Simulation summary

According to r2SCAN+U, MnNb2O6 in Pbcn, #60 has a bulk over shear modulus of 2.28, a longitudinal sound speed of 6.65 km/s, a transverse sound speed of 3.50 km/s, a mean sound speed of 3.91 km/s, a Debye temperature of 512 K and a minimum lattice thermal conductivity of 1.5 W/(m K).
According to r2SCAN+rVV10, Rb3PaSe4 in Cmmm, #65 has a volume of 35 Å³ per atom.
According to r²SCAN, Ti6IrCu in I4/mmm, #139 has a volume of 16 Å³ per atom.
At the r2SCAN+U level, V3O5 in P-1, #2 shows an elastic constant (C11) of 356 GPa, an elastic constant (C12) of 150 GPa, an elastic constant (C13) of 129 GPa, an elastic constant (C22) of 326 GPa, an elastic constant (C23) of 159 GPa and an elastic constant (C33) of 343 GPa.